Simulation summary

compound & space group & case & theory & result \\
\hline
(110)-oriented Ca$_3$Mg$_4$Sc surface & P4/mmm, #123 & 8.0-Å-thick slab & HSE06 hybrid DFT & work function Φ 3.26 eV \\
Hf$_3$Ti$_3$CuTe$_2$ & P$\bar{6}$2m, #189 & - & PET-OMAD-S (machine-learned potential) & C44 56.94 GPa; maximum phonon frequency at Γ (simulation cell) 242.8 1/cm; ΔH$_{mix}$ relative to Hf$_6$CuTe$_2$ (P$\bar{6}$2m) and Ti$_6$CuTe$_2$ (P$\bar{6}$2m) 56.34 meV per atom; Poisson's ratio from the Hill-averaged bulk and shear moduli 0.310; polycrystalline longitudinal sound velocity 4.404 km s⁻¹; transverse wave speed c$_T$ in a polycrystalline solid 2.311 km s⁻¹ \\
L12 TiIr3 & Pm-3m & In substituting for Ir, 1 in 24 & sX-LDA & electronic density of states near the Fermi level (within about 0.4 eV) 0.485 states/eV per atom \\
Ba$_5$Sr$_3$Ca$_2$Zn$_2$ & Imm2, #44 & - & DFT-LDA & mean atomic volume 39.4 Å³/atom \\
(101)-oriented Zr$_5$AlPb$_2$ surface & I4/mcm, #140 & 4.9-Å-thick slab & HSEsol & calculated band gap E$_g$ 0.00 eV \\
Cs$_2$CaCd$_2$S$_4$ & C2/m, #12 & - & DFT (PBEsol) & directionally averaged hole effective mass (harmonic mean) 0.766 m_0; isotropic shear modulus μ (Hill approximation) 16.47 GPa; E$_{Hill}$ 41.66 GPa; Poisson's ratio from the Hill-averaged bulk and shear moduli 0.264; polycrystalline longitudinal sound velocity 3.440 km s⁻¹ \\
(010)-oriented ZrPt$_4$Pd surface & Cmcm, #63 & 5.9-Å-thick slab & HSE06 hybrid DFT & calculated band gap E$_g$ 0.00 eV \\
Y$_2$CoAl & P4/mmm, #123 & - & r2SCAN meta-GGA & a-axis lattice constant 3.480 Å; unit-cell parameter c 7.198 Å \\
(11$\bar{2}$0)-oriented Y$_2$RhZn$_6$ surface & P$\bar{3}$m1, #164 & 8.4-Å-thick slab & HSE12s & work function Φ 4.06 eV \\
Ti2Ir3Pt3 & Pmmm & - & r2SCAN meta-GGA & electronic density of states near the Fermi level (within about 0.4 eV) 0.453 states/eV per atom \\
CuBSTe & I2$_1$2$_1$2$_1$, #24 & - & DFT (PBEsol) & ΔH$_f$ -0.07 eV per atom \\
(001)-oriented PtPd$_3$Ag$_2$ surface & P2$_1$/m, #11 & 8.4-Å-thick slab & EV93 & work function Φ 4.11 eV \\